Compound; Symmetry; Method; Remark; Energy of formation [eV per atom]
W2TiTe6; P-6m2; DFT-HSE06; doubtful: it includes the strain energy of another functional's geometry; -0.31